Simulation summary

Crystal & Symmetry & System & Theory & Remark & Result \\
\hline
BaCuSF & P4/nmm & - & r2SCAN & - & mean atomic volume 19 Å³ per atom \\
In5Bi (0001) surface & R32 & terminated by half a plane of In over Bi and, on the other side, terminated by half a plane of In over 3 In & r2SCAN & - & average surface energy of the two slab faces 0.31 J/m^2; mean surface stress (f_xx + f_yy)/2 (tension positive) 0.6 N/m \\
SrMg2NiF8 (110) surface & Cmmm & terminated by half a plane of Mg over F & r2SCAN+U & - & unoccupied surface-state position below the conduction band edge 0.14 eV; isotropic surface stress f (tensile positive) -0.1 N/m \\
Sr6Al7O16F (110) surface & I-42d & terminated by O (out of AlO) over half a plane of Al2O4, Al, O, SrO2, Al (out of AlO) and Sr & r2SCAN & - & computed forbidden gap width at the crystal surface 3.05 eV \\
Sc3InO (111) surface & Pm-3m & terminated by half a plane of O over Sc3In & r2SCAN & - & surface energy per unit area 1.3 J/m^2 \\
Rb2GeS3 & C2/m & antimony atom occupying a germanium lattice site, in the growth that favours it most & r2SCAN+rVV10 with HSE06 band edges & - & defect formation energy at mid-gap 1.01 eV \\
Sr3RhTi2O9 (01-11) surface & P-3m1 & terminated by Sr3O3 over RhTi2O6 & r2SCAN & - & work function Φ 3.1 eV \\
In2SiF6 (001) surface & Fmmm & terminated by In over 2 F, from the bulk band edges & r2SCAN+rVV10 & - & E_vac − E_CBM 2.9 eV \\
Sc2Se3 & C2/m & interstitial lithium & r2SCAN with HSE06 band edges & - & (0/+1) thermodynamic transition level above the valence band edge 1.39 eV; donor ionization energy (0/+1) 0.01 eV \\
Al2O3 & - & diffusion of the N_O-v_O complex, θ-phase, singly positive & RPA+ on HSE06's orbitals & r2SCAN's value in the smaller cell, where this and the later corrections are taken, differs from the larger cell's by 0.28 eV; this method missed its lab check & energy barrier to migration along [0 1 0] 2.97 eV \\
KCdSb & P4/nmm & interstitial Sb & HSE06 & - & (0/+1) thermodynamic transition level above the valence band edge 0.36 eV; donor ionization energy (0/+1) 0.01 eV \\
BeGeP2 & I-42d & Ge on P's site & r2SCAN with HSE06 band edges & - & ZPL (e⁻ capture at q = 0) 0.96 eV; Franck-Condon shift d_FC for capture of an electron by a center of charge 0 0.23 eV; average phonon energy for electron capture in charge state 0 54 meV; lower bound on the Huang–Rhys factor S for electron capture in charge state 0 4.3; classical electron capture barrier for charge state 0 0.60 eV; PL band maximum ħω_max for radiative capture of a CBM electron in charge state 0 0.74 eV \\
MnCoP (100) surface & Pnma & terminated by Mn over Co & r2SCAN & - & isotropic surface stress f (tensile positive) -2.6 N/m \\
Sn(IO3)4 & P-1 & nitrogen atom occupying an oxygen lattice site, site 2i at 0.21 0.06 0.2 & r2SCAN+rVV10 with HSE06 band edges & - & (+2/+3) thermodynamic transition level above the valence band edge 1.40 eV; (+2/+3) thermodynamic transition level below the conduction band edge 2.81 eV; acceptor ionization energy (-1/0) 1.70 eV; (-1/0) thermodynamic transition level below the conduction band edge 2.51 eV \\
wurtzite BAs (11-20) surface & P63mc & terminated by BAs over BAs & r2SCAN & - & change in distance of the outermost B atoms from the slab midplane on relaxation -0.36 Å; change in distance of the outermost As atoms from the slab midplane on relaxation 0.09 Å \\
TbAl3Cl12 & P3112 & (10-10) surface, ending in 2 Cl over 2 Cl (out of TbCl2), 2 Al, 2 Cl, 2 Cl, 2 Cl and Tb2Cl6, from the bulk band edges & r2SCAN+rVV10 & 4f levels left out & valence band maximum below the vacuum level 8.7 eV \\
GeSiO4 & P3121 & chlorine atom occupying an oxygen lattice site, site 6c at 0.13 0.72 0.79, in the growth that favours it most & r2SCAN with HSE06 band edges & - & formation energy (charge +1, Fermi level at VBM) -1.64 eV; formation energy (charge 0, Fermi level at VBM) 3.00 eV; formation energy (charge -1, Fermi level at VBM) 7.89 eV \\
Be2GeSiP4 & I-4 & Ge_Si + Si_Ge antisite pair, charge: 0 & r2SCAN & - & close anti-site pair energy 0.01 eV \\
RbYS2 & R-3m & antisite yttrium on the rubidium sublattice & r2SCAN+rVV10 with HSE06 band edges & further charges may be stable & N_unpaired (q = +2) 0.00; N_unpaired (q = +1) 1 \\
Mg3Mo2Al18 (110) surface & Fd-3m & terminated by Mg2MoAl4 over 3 Al & r2SCAN & - & work function Φ 4.2 eV \\
Sr2LaSbO6 (10-1) surface & P21/c & terminated by O over O and O & r2SCAN & - & computed forbidden gap width at the crystal surface 3.25 eV \\
Fe7Co & Immm & (013) surface, ending in half a plane of Fe over Fe, Fe, Fe and Co & r2SCAN & - & surface energy per unit area 2.6 J/m^2 \\
BaIn2O4 & P21/m & missing indium atom, site 2e at 0.84 0.25 0.89 & HSE06 & - & (-3/-2) thermodynamic transition level above the valence band edge 1.84 eV; (-3/-2) thermodynamic transition level below the conduction band edge 1.86 eV \\
AgPdRhO4 (011) surface & Imma & terminated by half a plane of Pd over Ag, from the bulk band edges & r2SCAN & - & valence band maximum below the vacuum level 4.6 eV \\